First-principles data

We ran DFT (PBEsol) on orthorhombic Cd3MgSe2Te2 in Cmm2, #35 and found that its volume is 30.7 Å³ per atom.
We ran DFT (PBEsol) on K2NaLiZn2Se4 in C222 and found that its bulk modulus is 26 GPa.